First-principles data

CuAlGeS4 [I-4], N on S's site | DD-RSH-CAM | transition level ε(-/0) measured from the VBM: 2.25 eV | transition level ε(-/0) measured down from the CBM: 1.42 eV
HfRu2Si [Fm-3m, #225], (111) surface, terminated by a half layer of Ru over Hf, from the bulk band edges | DFT-r2SCAN | ionization potential (IP): 3.40 eV
CuKNd2S4 [Cmcm, #63], (130) surface, terminated by a half layer of Cu over K, from the bulk band edges | DFT-HSE06 (remark: 4f levels left out) | CBM depth below vacuum: 3.09 eV
MgO6Sr2W [Fm-3m, #225], (111) surface, terminated by a half layer of Mg over SrO3, from the bulk band edges | DFT-r2SCAN | CBM depth below vacuum: 1.00 eV
BaO6PdTe [P312, #149], Te interstitial (Te_i) | DFT-HSE06 (remark: further charges may be stable) | transition level ε(3+/4+) measured from the VBM: 0.97 eV | transition level ε(3+/4+) measured down from the CBM: 2.35 eV | transition level ε(2+/3+) measured from the VBM: 1.04 eV | transition level ε(2+/3+) measured down from the CBM: 2.27 eV | transition level ε(+/2+) measured from the VBM: 1.65 eV | transition level ε(+/2+) measured down from the CBM: 1.67 eV
four-layer hexagonal BaO3Ru, neutral missing Ru atom (VRu), Ru-rich | DFT-r2SCAN | E_f: 1.26 eV
Hg2GeO4 [Fddd], Hg vacancy, in equilibrium with the phases into which the crystal would decompose | r2SCAN+rVV10 with HSE06 band edges (remark: further charges may be stable) | formation energy with the Fermi level at midgap: 3.97 eV
C10H8Cl4O6Pb [C2/c], H vacancy, site 8f at 0.23 0.42 0.75 | r2SCAN+rVV10 with HSE06 band edges | no. of unpaired electrons for defect charge +1: 0.00 | no. of unpaired electrons for defect charge 0: 1 | no. of unpaired electrons for defect charge -1: 0.00